a-MgAl₂O₄, one Ar atom, at one cell's bottleneck, in a ring of 4 Al, 1 Mg and 5 O atoms, centred 1.29 Å from the nearest atom of the undisturbed glass, closest contact Ar to Al 2.23 Å by r2SCAN+rVV10 (remark: a learned potential made the glass; bonds of the glass change; a lower path may be missing) => site-to-site jump distance across the barrier 3.6 angstrom, max net atomic shift over the hop (glass atoms only) 1.1 angstrom, single-hop migration barrier from the shallower site (coarser settings) 1.04 eV, E_TS − E(deeper site) for that single hop at coarser settings 2.30 eV
(Ca, Ta)-codoped t-ZrO₂ (P42/nmc) with dopants on 6.25% and 12.5% of cation sites, respectively, unstressed, disorder represented by a single Zr₂₆Ta₄Ca₂O₆₄ quasirandom cell by DFT-r2SCAN (remark: not checked against measurements; the tetragonal cell is distorted, and is tetragonal only on average; the cell is held, and may deform if free) => ⟨ε_∞⟩ 4.95
amorphous In-Zn oxide (In:Zn = 1:3), Zn atom (bonded to 4 O; 2.24 Å from the defect) at interstitial H (charge -1; as a hydroxyl; nearest metals Zn at 2.2 Å, Zn at 2.4 Å, Zn at 2.5 Å, Zn at 2.5 Å and Zn at 2.6 Å) by DFT-r2SCAN (remark: such values missed their lab check; a learned potential made the glass; it may ionize in a larger cell; metals trap two of the electrons, and in HSE06 such forms are almost never as stable as charge +1) => ⁶⁷Zn C_Q 38.1 MHz, electric-field-gradient (EFG) asymmetry η 0.28
amorphous Ga2O3, O atom (bonded to 4 Ga; 2.34 Å from the defect) at an O vacancy (charge 0; the missing O was bonded to 3 Ga; nearest metals Ga at 1.4 Å, Ga at 1.7 Å, Ga at 2.5 Å, Ga at 3.3 Å and Ga at 3.4 Å) by HSE06 on r2SCAN geometries (remark: such values missed their lab check; a learned potential made the glass) => C_Q (e²qQ/h) of ¹⁷O 2.65 MHz